DFT results

a (010)-oriented TiNbB₂ surface [Amm2] (6.6 Å film) was studied in GGA-PBE, where its surface energy σ equals 3.52 J/m^2.
Within GGA-PBE, a neutral O interstitial defect (Oᵢ) in Al₃InN₄ [P4̄3m] (32-atom cell) is found to have a maximum host-atom displacement of 0.671 Å.